Calculated properties

1. Rh thermal ALD on Rh(111) with Rh(acac)(CO)2 as the precursor and CH3CH2OH as the co-reactant, doses: 10 Pa for 2 s then 100 Pa for 10 s, with 5 s purges, acac: acetylacetonate: a mean-field microkinetic model on r2SCAN+rVV10//rev-vdW-DF2 (worse than guessing on published processes) (remark: this model missed its lab check; the model has no sink for the precursor's carbon, so any that stays limits growth; saturation is unsure, as dense layers rebuild the surface; the slab's lower magnetic state isn't used; unlimited, CVD-like growth from an endless supply of gas, with solid C favoured) net Rh growth per cycle (300 °C) 0.42 atoms/nm², net Rh growth per cycle (400 °C) 14 atoms/nm²